First-principles data

## rhombohedral perovskite cesium germanium trichloride, on the lattice of CsGeBr3
PET-OMAD-S (machine-learned potential) results
Voigt–Reuss–Hill shear modulus: 4.75 GPa
polycrystalline Young's modulus (Hill): 10.76 GPa
elastic constant C11: 11.12 GPa
elastic constant C12: 1.39 GPa
elastic constant C13: 2.52 GPa
elastic constant C33: 8.87 GPa

## Ag2MgGeS4 (Ama2)
MACE-MPA-0+D3(BJ) (machine-learned potential) results
Voigt–Reuss–Hill shear modulus: 12.79 GPa
polycrystalline Young's modulus (Hill): 35.79 GPa
highest Gamma-point phonon wavenumber of the calculated cell: 394.0 cm⁻¹
configurational energy (I-4 ordering taken as zero): 12.04 meV/atom